First-principles data

* YSc2N3 [P-3m1], C substituting for N (next to 3 Sc and 3 Y), 1 in 12: LDA (remark: doubtful: it includes the strain energy of another functional's geometry) substitution energy 4.98 eV
* tetragonal Ce1 Cu2 Ge2 [No. 139], silicon replacing germanium, 1 out of 10: PET-OMat-S (machine-learned potential) substitution energy -0.16 eV
* tetragonal iridium oxide (IrO2) [No. 136], bromine replacing oxygen, 1 out of 16: PBE substitution energy 4.21 eV
* monoclinic As3 Ga2 In1 [No. 8], tellurium replacing arsenic (next to 4 Ga), +0.8% biaxial strain in the (10-10) plane (cubic {211}), 1 in 12 substituted: r²SCAN (remark: doubtful: it includes the strain energy of another functional's geometry) substitution energy 0.70 eV
* NaBiF4 [R-3m], Zn substituting for Bi, 1 in 4: LDA substitution energy 2.17 eV
* cubic Co1 Si1 V1 [No. 216], zinc replacing silicon, 1 out of 8: LDA (remark: doubtful: it includes the strain energy of another functional's geometry) substitution energy 3.11 eV
* 4H-silicon carbide, aluminum replacing silicon (site 2 of 2), 1 out of 16: PBE+D3 (remark: doubtful: it includes the strain energy of another functional's geometry) substitution energy 1.66 eV
* rhombohedral Mn1 O3 Zr1 [No. 161], indium replacing manganese, 1 out of 8: PBE substitution energy 1.77 eV
* monoclinic Cd4 Se1 Te3 [No. 6], gallium replacing cadmium (site 2 of 4), 1 out of 16: PBEsol substitution energy 0.90 eV
* orthorhombic Ir3 O8 Ru1 [No. 65], tantalum replacing iridium (site 1 of 2), 1 out of 6: MACE-MPA-0 (machine-learned potential) substitution energy -5.80 eV
* orthorhombic magnesium thioaluminate (MgAl2S4) [No. 62], mercury replacing aluminum (4-fold site), 1 out of 8: r²SCAN (remark: doubtful: it includes the strain energy of another functional's geometry) substitution energy 4.54 eV
* cubic Cu1 Mg3 O4 [No. 221], gold replacing copper, 1 out of 4: PBEsol substitution energy 2.38 eV
* orthorhombic Mo3 Se8 W1 [No. 25], tantalum replacing molybdenum (site 1 of 3), 1 out of 6: rev-vdW-DF2 substitution energy -0.29 eV
* monoclinic Ge7 Si3 [No. 8], indium replacing silicon (site 3 of 3), 1 out of 9: vdW-DF2 (remark: doubtful: it includes the strain energy of another functional's geometry) substitution energy 0.55 eV
* trigonal Mo1 Se3 Te1 W1 [No. 156], bismuth replacing tungsten, 1 out of 4: rev-vdW-DF2 substitution energy 3.94 eV
* hexagonal Mo1 Nb1 S4 [No. 187], chlorine replacing sulfur (next to 3 Nb), 1 out of 16: PET-OMat-S (machine-learned potential) (remark: doubtful: it includes the strain energy of another functional's geometry) substitution energy -0.97 eV
* TiMoN2 [P-6m2], W substituting for Ti, 1 in 9: PET-OMAD-S (machine-learned potential) substitution energy 3.37 eV
* trigonal Hf2 Se6 Ta1 [No. 164], chlorine replacing selenium (site 2 of 3), 1 out of 24: PBE (remark: doubtful: it includes the strain energy of another functional's geometry) substitution energy -0.66 eV
* TaVC2 [R-3m], Zr substituting for Ta, 1 in 7: PBEsol substitution energy -0.25 eV
* monoclinic As3 Ga5 P2 [No. 8], cadmium replacing gallium (site 1 of 5), 1 out of 15: PET-OMat-S (machine-learned potential) substitution energy 0.81 eV
* tetragonal Cu2 Ga1 In1 Se4 [No. 82], mercury replacing gallium, 1 out of 4: PBE+D3(BJ) (remark: doubtful: it includes the strain energy of another functional's geometry) substitution energy 1.23 eV
* tetragonal Al5 Cu4 Fe1 [No. 123], nickel replacing iron, 1 out of 4: PET-OMat-S (machine-learned potential) substitution energy -0.32 eV
* tetragonal C3 Hf1 Nb1 Ta1 [No. 107], titanium replacing niobium, 1 out of 5: RPBE (remark: doubtful: it includes the strain energy of another functional's geometry) substitution energy -0.59 eV
* famatinite-type Cu3AsSe4, tin replacing arsenic, 1 out of 4: PBE (remark: doubtful: it includes the strain energy of another functional's geometry) substitution energy -1.17 eV